Q: What does GGA-PBEsol give for Mg4BeZnS4Se2 (Amm2)?
A: The heat of formation is -1.04 eV atom⁻¹.